First-principles data

Calculations on Ca3GaHg2 in P4/mmm, no. 123 with MACE-MPA-0 (machine-learned potential) yield an elastic constant C44 of 25.22 GPa, a Poisson's ratio (Hill average) of 0.228, a longitudinal speed of sound in a polycrystal of 3.119 km/s, a transverse speed of sound in a polycrystal of 1.851 km/s and an elastic Debye temperature of 204.5 K.
Calculations on InS2Ta in P-6m2, no. 187 (uniaxially strained by +2.4% along [0001]) with PBEsol yield a density of states within about 0.2 eV of the Fermi level of 0.355 states/eV per atom, a mean Fermi velocity of 5.225 10⁵ m/s, a Drude plasma energy (mean over directions) of 3.734 eV, a Drude plasma energy (in the basal plane) of 4.028 eV, a Drude plasma energy (along c) of 3.062 eV and a resistivity times mean free path, ρλ (mean over directions) of 21.71 10⁻¹⁶ Ω m².
Calculations on HgMg4S5 in R3m, no. 160 with PET-MAD-S 1.6 (machine-learned potential) (remark: without LO-TO splitting) yield a highest zone-center phonon frequency of 406 cm⁻¹.
Calculations on Au3Ta in Pmmn, no. 59 with HSE06 yield a formation energy of 0.0 eV per atom.